First-principles data

1. rhombohedral Sb [R-3m], +1.5% biaxial strain in the (10-10) plane: PBEsol lowest optical phonon at the zone centre (negative if imaginary) 89.89 cm⁻¹
2. Ga2Y2ScN5 [R3m], fixed ScIn2Ga2N5 cell: PBEsol calculated band gap 1.63 eV